First-principles data

- Cs$_2$PbZn$_2$O$_4$ in C2/m: TASK calculated smallest direct gap 2.898 eV
- InAlPAs in Pmm2, -0.75% uniaxial strain along [001]: GFN1-xTB (tight binding) (remark: without LO-TO splitting) highest zone-center phonon frequency 397 cm⁻¹